compound & symmetry & theory & σ$_{abs}$/V for a small spherical nanoparticle in water at λ = 400–700 nm [μm²/μm³] & σ$_{abs}$/V for a small spherical nanoparticle in water at λ = 700–1350 nm [μm²/μm³] \\
\hline
Ba2NiRhGa6 & R-3m & r²SCAN & 14 & 4.3 \\
TiTaMnFe & P4mm & r²SCAN & 6.9 & 3.1 \\
La$_6$FeIn$_2$ & I4/mmm & r²SCAN & 16 & 4.8 \\
Ca$_3$Cu$_2$Zn & P4/mmm & r²SCAN & 37 & 7.4 \\
Sn$_4$P$_3$ & R$\bar{3}$m & r²SCAN & 7.4 & 2.2 \\
Zn$_3$Ga$_3$Sn & P6$_3$/mmc & r²SCAN & 4.2 & 1.3 \\
ScIr$_2$Si & Cmcm & r²SCAN & 14 & 6.6 \\
Ba$_2$ZnGa$_4$Si$_3$ & P$\bar{4}$m2 & r²SCAN & 12 & 4.1 \\
Sr$_3$Pd$_2$Bi$_4$ & C2/m & r²SCAN+rVV10 & 14 & 3.5 \\
CaPd2SbH & Cmcm & r²SCAN & 17 & 12 \\
TaS2 & R-3m & r²SCAN+rVV10 & 27 & 7.3 \\
AgAu$_2$Zn$_4$ & P2$_1$/m & r²SCAN & 9.5 & 2.7 \\